1. Fe$_{3}$CoPt$_{4}$ (110) (P4/mmm), 5.7 Å slab: HISS computed energy band gap 0.00 eV
2. Re2SSeTe2, point defect Po_{S} in a sheet, on 1 of 6 sublattice sites: PBEsol (remark: doubtful: the cell isn't fully relaxed) IP 4.98 eV
3. Ag$_{2}$Cr$_{3}$TaS$_{8}$ (R-3m), neutral antisite Cr on the Ag sublattice, 28-site supercell: r²SCAN mean radial shift ⟨Δr⟩ of the defect's first neighbours (negative if inward) -0.065 Å, maximum host-atom displacement 0.101 Å
4. SrCuGe (P6$_{3}$/mmc): r²SCAN a-axis lattice constant 4.169 Å, lattice parameter c 9.307 Å, theoretical density 5.306 g cm⁻³, mean nearest-neighbor separation 2.721 Å, minimum interatomic distance 2.407 Å